First-principles data

At the DFT (PBEsol) level, B1 lanthanum monotelluride shows a ρ_ph(300 K) along the most conductive axis of 23.48 μΩ-cm, a ratio of the largest to the smallest principal resistivity of 1.00, a phonon-limited electrical resistivity at 77 K from the Ziman formula of 5.02 μΩ-cm, a relative temperature coefficient of the electron-phonon resistivity, d(ln ρ)/dT, at 300 K of 0.34 % per K, a Drude relaxation time at 300 K of 8.5 fs and a Drude plasma frequency ω_p from PBEsol of 4.96 eV.
At the DFT (r2SCAN) level, TaBeB (space group P-6m2) shows a ρ_ph(300 K) along the most conductive axis of 13.49 μΩ-cm, a ratio of the largest to the smallest principal resistivity of 1.21, a r2SCAN electron-phonon resistivity at 77 K in the Ziman approximation of 1.63 μΩ-cm, a temperature coefficient of the phonon-limited resistivity at 300 K in r2SCAN of 0.47 % per K, an electron transport lifetime τ_tr at 300 K (Drude model, r2SCAN) of 111.6 fs and a ħω_p (r²SCAN) of 1.70 eV.
At the DFT (PBEsol) level, WNiP2 (space group P63/mmc) shows a ρ_ph(300 K) along the most conductive axis of 20.06 μΩ-cm, a ratio of the largest to the smallest principal resistivity of 1.09 and a ρ(300 K) for 8 nm × 8 nm wire of 38.6 μΩ-cm.
According to DFT (r2SCAN), Ti4InB2C2 (space group No. 160) has a ρ_ph(300 K) along the most conductive axis of 10.40 μΩ-cm, a ratio of the largest to the smallest principal resistivity of 6.49, a r2SCAN electron-phonon resistivity at 77 K in the Ziman approximation of 0.95 μΩ-cm, a temperature coefficient of the phonon-limited resistivity at 300 K in r2SCAN of 0.463 % per K, an electron transport lifetime τ_tr at 300 K (Drude model, r2SCAN) of 47.1 fs and a ħω_p (r²SCAN) of 2.68 eV.
According to DFT (r2SCAN), TiTcAs2 (space group No. 26) has a ρ_ph(300 K) along the most conductive axis of 91.53 μΩ-cm.
According to DFT (r2SCAN), Cu7Al2Sn (space group No. 38) has a ρ_ph(300 K) along the most conductive axis of 4.82 μΩ-cm, a ratio of the largest to the smallest principal resistivity of 1.45, a r2SCAN electron-phonon resistivity at 77 K in the Ziman approximation of 1.00 μΩ-cm, a temperature coefficient of the phonon-limited resistivity at 300 K in r2SCAN of 0.361 % per K, an electron transport lifetime τ_tr at 300 K (Drude model, r2SCAN) of 14.5 fs and a ħω_p (r²SCAN) of 7.51 eV.
According to DFT (PBEsol), PbNbS2 (space group No. 194) has a ρ_ph(300 K) along the most conductive axis of 12.59 μΩ-cm, a ratio of the largest to the smallest principal resistivity of 3.38, a phonon-limited electrical resistivity at 77 K from the Ziman formula of 2.86 μΩ-cm, a relative temperature coefficient of the electron-phonon resistivity, d(ln ρ)/dT, at 300 K of 0.37 % per K, a Drude relaxation time at 300 K of 16.1 fs and a Drude plasma frequency ω_p from PBEsol of 4.29 eV.
At the DFT (PBEsol) level, Ba3Al2Ge2 (space group No. 71) shows a ρ_ph(300 K) along the most conductive axis of 46.86 μΩ-cm, a ratio of the largest to the smallest principal resistivity of 25.09, a phonon-limited electrical resistivity at 77 K from the Ziman formula of 19.42 μΩ-cm, a relative temperature coefficient of the electron-phonon resistivity, d(ln ρ)/dT, at 300 K of 0.352 % per K, a Drude relaxation time at 300 K of 10.6 fs and a Drude plasma frequency ω_p from PBEsol of 2.12 eV.
At the DFT (PBEsol) level, ordered PdCd0.5Zn0.5 (space group No. 123) shows a ρ_ph(300 K) along the most conductive axis of 2.42 μΩ-cm, a ratio of the largest to the smallest principal resistivity of 1.76, a phonon-limited electrical resistivity at 77 K from the Ziman formula of 0.62 μΩ-cm, a relative temperature coefficient of the electron-phonon resistivity, d(ln ρ)/dT, at 300 K of 0.35 % per K, a Drude relaxation time at 300 K of 29.6 fs and a Drude plasma frequency ω_p from PBEsol of 6.97 eV.
According to DFT (r2SCAN), RbCu4PoS2 (space group P4/mmm) has a ρ_ph(300 K) along the most conductive axis of 38.14 μΩ-cm, a ratio of the largest to the smallest principal resistivity of 21.99, a r2SCAN electron-phonon resistivity at 77 K in the Ziman approximation of 12.46 μΩ-cm, a temperature coefficient of the phonon-limited resistivity at 300 K in r2SCAN of 0.34 % per K, an electron transport lifetime τ_tr at 300 K (Drude model, r2SCAN) of 10.4 fs and a ħω_p (r²SCAN) of 2.90 eV.
According to DFT (PBEsol), PdCuZn (space group No. 65) has a ρ_ph(300 K) along the most conductive axis of 3.10 μΩ-cm, a ratio of the largest to the smallest principal resistivity of 2.06, a phonon-limited electrical resistivity at 77 K from the Ziman formula of 0.78 μΩ-cm, a relative temperature coefficient of the electron-phonon resistivity, d(ln ρ)/dT, at 300 K of 0.35 % per K, a Drude relaxation time at 300 K of 22.7 fs and a Drude plasma frequency ω_p from PBEsol of 6.96 eV.
At the DFT (PBEsol) level, CaPdCd2 (space group No. 63) shows a ρ_ph(300 K) along the most conductive axis of 9.99 μΩ-cm, a ratio of the largest to the smallest principal resistivity of 2.11, a phonon-limited electrical resistivity at 77 K from the Ziman formula of 2.83 μΩ-cm, a relative temperature coefficient of the electron-phonon resistivity, d(ln ρ)/dT, at 300 K of 0.35 % per K, a Drude relaxation time at 300 K of 13.2 fs and a Drude plasma frequency ω_p from PBEsol of 5.13 eV.
According to DFT (PBEsol), Cr2CN (space group No. 187) has a ρ_ph(300 K) along the most conductive axis of 5.52 μΩ-cm, a ratio of the largest to the smallest principal resistivity of 1.44, a phonon-limited electrical resistivity at 77 K from the Ziman formula of 0.13 μΩ-cm, a relative temperature coefficient of the electron-phonon resistivity, d(ln ρ)/dT, at 300 K of 0.553 % per K, a Drude relaxation time at 300 K of 29.8 fs and a Drude plasma frequency ω_p from PBEsol of 4.87 eV.
At the DFT (PBEsol) level, Li2MgIrSi (space group No. 160) shows a ρ_ph(300 K) along the most conductive axis of 7.53 μΩ-cm, a ratio of the largest to the smallest principal resistivity of 15.88, a phonon-limited electrical resistivity at 77 K from the Ziman formula of 1.54 μΩ-cm, a relative temperature coefficient of the electron-phonon resistivity, d(ln ρ)/dT, at 300 K of 0.39 % per K, a Drude relaxation time at 300 K of 19.5 fs and a Drude plasma frequency ω_p from PBEsol of 4.78 eV.
According to DFT (r2SCAN), Ca2Zn2I (space group No. 194) has a ρ_ph(300 K) along the most conductive axis of 22.30 μΩ-cm, a ratio of the largest to the smallest principal resistivity of 32.82, a r2SCAN electron-phonon resistivity at 77 K in the Ziman approximation of 6.07 μΩ-cm, a temperature coefficient of the phonon-limited resistivity at 300 K in r2SCAN of 0.351 % per K, an electron transport lifetime τ_tr at 300 K (Drude model, r2SCAN) of 11.4 fs and a ħω_p (r²SCAN) of 3.62 eV.
At the DFT (PBEsol) level, Zr6RuTe2 (space group No. 189) shows a ρ_ph(300 K) along the most conductive axis of 26.30 μΩ-cm, a ratio of the largest to the smallest principal resistivity of 4.68, a phonon-limited electrical resistivity at 77 K from the Ziman formula of 9.67 μΩ-cm, a relative temperature coefficient of the electron-phonon resistivity, d(ln ρ)/dT, at 300 K of 0.35 % per K, a Drude relaxation time at 300 K of 7.4 fs and a Drude plasma frequency ω_p from PBEsol of 3.45 eV.
At the DFT (PBEsol) level, Pt7Al (space group No. 123) shows a ρ_ph(300 K) along the most conductive axis of 20.17 μΩ-cm, a ratio of the largest to the smallest principal resistivity of 1.24, a phonon-limited electrical resistivity at 77 K from the Ziman formula of 4.22 μΩ-cm, a relative temperature coefficient of the electron-phonon resistivity, d(ln ρ)/dT, at 300 K of 0.35 % per K, a Drude relaxation time at 300 K of 8.8 fs and a Drude plasma frequency ω_p from PBEsol of 5.07 eV.
According to DFT (PBEsol), AuTh2N2 (space group No. 139) has a ρ_ph(300 K) along the most conductive axis of 16.47 μΩ-cm, a ratio of the largest to the smallest principal resistivity of 10.53, a phonon-limited electrical resistivity at 77 K from the Ziman formula of 5.16 μΩ-cm, a relative temperature coefficient of the electron-phonon resistivity, d(ln ρ)/dT, at 300 K of 0.36 % per K, a Drude relaxation time at 300 K of 18.3 fs and a Drude plasma frequency ω_p from PBEsol of 3.37 eV.
According to DFT (PBEsol), CsCl-type MgRh (space group No. 221) has a ρ_ph(300 K) along the most conductive axis of 5.09 μΩ-cm, a ratio of the largest to the smallest principal resistivity of 1.00 and a ρ(300 K) for 8 nm × 8 nm wire of 13.2 μΩ-cm.
According to DFT (PBEsol), half-Heusler ZrRuSb has a ρ_ph(300 K) along the most conductive axis of 55.83 μΩ-cm, a ratio of the largest to the smallest principal resistivity of 1.00, a phonon-limited electrical resistivity at 77 K from the Ziman formula of 9.16 μΩ-cm, a relative temperature coefficient of the electron-phonon resistivity, d(ln ρ)/dT, at 300 K of 0.36 % per K, a Drude relaxation time at 300 K of 5.3 fs and a Drude plasma frequency ω_p from PBEsol of 4.08 eV.
At the DFT (PBEsol) level, LaNi4Ga (space group P-6m2) shows a ρ_ph(300 K) along the most conductive axis of 15.31 μΩ-cm, a ratio of the largest to the smallest principal resistivity of 2.64, a phonon-limited electrical resistivity at 77 K from the Ziman formula of 4.61 μΩ-cm, a relative temperature coefficient of the electron-phonon resistivity, d(ln ρ)/dT, at 300 K of 0.36 % per K, a Drude relaxation time at 300 K of 14.3 fs and a Drude plasma frequency ω_p from PBEsol of 3.62 eV.
According to DFT (r2SCAN), ZrSiTe (zirconium silicon telluride) (space group No. 129) has a ρ_ph(300 K) along the most conductive axis of 13.14 μΩ-cm.
At the DFT (PBEsol) level, Ti2Si2SbTe (space group P4mm) shows a ρ_ph(300 K) along the most conductive axis of 17.83 μΩ-cm, a ratio of the largest to the smallest principal resistivity of 3.44, a phonon-limited electrical resistivity at 77 K from the Ziman formula of 2.46 μΩ-cm, a relative temperature coefficient of the electron-phonon resistivity, d(ln ρ)/dT, at 300 K of 0.40 % per K, a Drude relaxation time at 300 K of 21.1 fs and a Drude plasma frequency ω_p from PBEsol of 3.15 eV.
According to DFT (r2SCAN), Zr2Ge2SbTe (space group No. 99) has a ρ_ph(300 K) along the most conductive axis of 23.64 μΩ-cm, a ratio of the largest to the smallest principal resistivity of 7.61, a r2SCAN electron-phonon resistivity at 77 K in the Ziman approximation of 5.30 μΩ-cm, a temperature coefficient of the phonon-limited resistivity at 300 K in r2SCAN of 0.36 % per K, an electron transport lifetime τ_tr at 300 K (Drude model, r2SCAN) of 11.6 fs and a ħω_p (r²SCAN) of 3.56 eV.
According to DFT (r2SCAN), NiAuZn (space group No. 99) has a ρ_ph(300 K) along the most conductive axis of 7.23 μΩ-cm, a ratio of the largest to the smallest principal resistivity of 1.10, a r2SCAN electron-phonon resistivity at 77 K in the Ziman approximation of 1.52 μΩ-cm, a temperature coefficient of the phonon-limited resistivity at 300 K in r2SCAN of 0.349 % per K, an electron transport lifetime τ_tr at 300 K (Drude model, r2SCAN) of 18.2 fs and a ħω_p (r²SCAN) of 5.91 eV.
According to DFT (PBEsol), CaNiZnGe2 (space group No. 119) has a ρ_ph(300 K) along the most conductive axis of 14.28 μΩ-cm, a ratio of the largest to the smallest principal resistivity of 1.31, a phonon-limited electrical resistivity at 77 K from the Ziman formula of 2.95 μΩ-cm, a relative temperature coefficient of the electron-phonon resistivity, d(ln ρ)/dT, at 300 K of 0.36 % per K, a Drude relaxation time at 300 K of 11.8 fs and a Drude plasma frequency ω_p from PBEsol of 4.95 eV.
At the DFT (PBEsol) level, NaAu4Zn2 (space group No. 139) shows a ρ_ph(300 K) along the most conductive axis of 5.97 μΩ-cm, a ratio of the largest to the smallest principal resistivity of 1.37, a phonon-limited electrical resistivity at 77 K from the Ziman formula of 1.51 μΩ-cm, a relative temperature coefficient of the electron-phonon resistivity, d(ln ρ)/dT, at 300 K of 0.34 % per K, a Drude relaxation time at 300 K of 18.5 fs and a Drude plasma frequency ω_p from PBEsol of 6.02 eV.
At the DFT (PBEsol) level, Y3ZnCl3 (space group Pm-3m) shows a ρ_ph(300 K) along the most conductive axis of 34.00 μΩ-cm, a ratio of the largest to the smallest principal resistivity of 1.00, a phonon-limited electrical resistivity at 77 K from the Ziman formula of 5.33 μΩ-cm, a relative temperature coefficient of the electron-phonon resistivity, d(ln ρ)/dT, at 300 K of 0.36 % per K, a Drude relaxation time at 300 K of 50.9 fs and a Drude plasma frequency ω_p from PBEsol of 1.68 eV.
At the DFT (PBEsol) level, Ac2Al2I (space group P63/mmc) shows a ρ_ph(300 K) along the most conductive axis of 22.69 μΩ-cm, a ratio of the largest to the smallest principal resistivity of 7.76, a phonon-limited electrical resistivity at 77 K from the Ziman formula of 6.29 μΩ-cm, a relative temperature coefficient of the electron-phonon resistivity, d(ln ρ)/dT, at 300 K of 0.352 % per K, a Drude relaxation time at 300 K of 19.1 fs and a Drude plasma frequency ω_p from PBEsol of 2.83 eV.
According to DFT (PBEsol), LuPt2Au (space group No. 123) has a ρ_ph(300 K) along the most conductive axis of 10.24 μΩ-cm, a ratio of the largest to the smallest principal resistivity of 1.63, a phonon-limited electrical resistivity at 77 K from the Ziman formula of 2.78 μΩ-cm, a relative temperature coefficient of the electron-phonon resistivity, d(ln ρ)/dT, at 300 K of 0.346 % per K, a Drude relaxation time at 300 K of 56.5 fs and a Drude plasma frequency ω_p from PBEsol of 2.51 eV.
At the DFT (PBEsol) level, Mg2PdPt4Zn3 (space group No. 47) shows a ρ_ph(300 K) along the most conductive axis of 2.81 μΩ-cm, a ratio of the largest to the smallest principal resistivity of 2.34, a phonon-limited electrical resistivity at 77 K from the Ziman formula of 0.73 μΩ-cm, a relative temperature coefficient of the electron-phonon resistivity, d(ln ρ)/dT, at 300 K of 0.353 % per K, a Drude relaxation time at 300 K of 31.0 fs and a Drude plasma frequency ω_p from PBEsol of 6.35 eV.
At the DFT (PBEsol) level, LiAu2 (space group No. 139) shows a ρ_ph(300 K) along the most conductive axis of 2.83 μΩ-cm, a ratio of the largest to the smallest principal resistivity of 3.86, a phonon-limited electrical resistivity at 77 K from the Ziman formula of 0.75 μΩ-cm, a relative temperature coefficient of the electron-phonon resistivity, d(ln ρ)/dT, at 300 K of 0.356 % per K, a Drude relaxation time at 300 K of 21.1 fs and a Drude plasma frequency ω_p from PBEsol of 7.86 eV.